Computed values

Compound, Symmetry, System, Functional, Remark, Result
Sc4ZrZn, P4/mmm, "(110) surface, 6.8 Å film", vdW-DF-C09, -, density of states within about 0.2 eV of the Fermi energy 1.888 states/eV per atom
tetragonal Pt2Fe3, I4/mmm, "(001) facet, 9.2 Å thick film", DFT (r2SCAN), -, density of states within about 0.2 eV of the Fermi energy 0.974 states/eV per atom; spin polarisation near the Fermi level -71.11 %; max. atomic spin moment ms 3.267 μ_B
tetragonal Mn2SrC2, I4/mmm, -, DFT (PBEsol), doubtful: it relaxed to a cell whose proportions differ from the given one's by over 8%, density of states within about 0.2 eV of the Fermi energy 0.693 states/eV per atom; spin polarisation near the Fermi level -16.99 %; max. atomic spin moment ms 0.890 μ_B
orthorhombic InLa2, Pnma, "(001) facet, 19.5 Å thick film", BLYP, "doubtful: the cells may differ in a second way, such as a distortion that only some of them made, so their differences needn't come from the stated change", density of states within about 0.2 eV of the Fermi energy 1.180 states/eV per atom
HfPd2Ag, P4/mmm, -, hybrid DFT (HSE06), -, density of states within about 0.2 eV of the Fermi energy 0.253 states/eV per atom; mean carrier speed at the Fermi energy 8.381 10⁵ m/s
cubic AlRhRuSi, F-43m, "(110) facet, 6.2 Å thick film", r2SCAN+D3(BJ), -, density of states within about 0.2 eV of the Fermi energy 0.499 states/eV per atom
trigonal NbZrCGe, P-3m1, "(11-20) facet, 6.5 Å thick film", r2SCAN+rVV10, -, density of states within about 0.2 eV of the Fermi energy 0.526 states/eV per atom
monoclinic Ni2Pt, C2/m, "(100) facet, 11.6 Å thick film", hybrid DFT (HSE06), "doubtful: the cells may be in different spin or electronic states, so their differences needn't come from the stated change", density of states within about 0.2 eV of the Fermi energy 0.232 states/eV per atom; spin polarisation near the Fermi level -5.91 %; max. atomic spin moment ms 1.252 μ_B
Mg2Pt, I4/mcm, "(101) surface, 18.9 Å film", DFT (PBEsol), doubtful, density of states within about 0.2 eV of the Fermi energy 0.336 states/eV per atom
tetragonal NbSiSb, P4/nmm, "(100) facet, 5.4 Å thick film", AM05, -, density of states within about 0.2 eV of the Fermi energy 0.838 states/eV per atom
tetragonal PdSr2, I4/mcm, -, DFT (r2SCAN), -, density of states within about 0.2 eV of the Fermi energy 0.480 states/eV per atom
tetragonal NbTa2TiC4, P4mm, "(110) facet, 4.4 Å thick film", DFT (PBEsol), -, density of states within about 0.2 eV of the Fermi energy 0.355 states/eV per atom
Au2Ni, -, "slab cut parallel to the (001) plane, thickness ~13 Å, Cu replacing the outermost Au atoms", hybrid DFT (HSE06), -, density of states within about 0.2 eV of the Fermi energy 0.251 states/eV per atom; spin polarisation near the Fermi level -0.42 %; max. atomic spin moment ms 1.014 μ_B
Sn2InPdBa, -, "slab cut parallel to the (100) plane, thickness ≈ 10 Å, indices referred to the ordered cell", DFT-LDA, -, density of states within about 0.2 eV of the Fermi energy 0.594 states/eV per atom
orthorhombic AlLa3Mg, Cmcm, "(001) facet, 8.2 Å thick film", hybrid DFT (HSE06), -, density of states within about 0.2 eV of the Fermi energy 0.819 states/eV per atom
monoclinic Si2CGe, Cm, -, DFT (PBEsol), -, density of states within about 0.2 eV of the Fermi energy 0.262 states/eV per atom; mean carrier speed at the Fermi energy 5.919 10⁵ m/s